{"compound": "Na2PtSe2", "space_group": "Cmc21", "system": "Br on Se's site, site 4a at 0 0.22 0.5, in the growth that favours it most", "method": "r²SCAN with HSE06 band edges", "energy of defect formation with the Fermi level at the gap centre [eV]": 1.81}